[transition-state theory on r2SCAN+rVV10 (no better than guessing on published processes)] clean W(110) vs. a-Si₃N₄ bearing 4.3 NH₂/nm² and 4.3 NH/nm², initial uptake of HfCl4 after the inhibitor hexafluoroacetylacetone (enol) (100 Pa; a full layer wherever it stays), 10 Pa precursor partial pressure (remark: this method missed its lab check on sticking probabilities; first steps on ideal surfaces, not a film's selectivity; one patch of a glass that a learned potential made; the slab has a lower form; this approach missed its lab check on selectivity; uptake on W(110) is rough): base-10 logarithm of the uptake rate on W(110) relative to Si₃N₄ at 150 °C = 15.3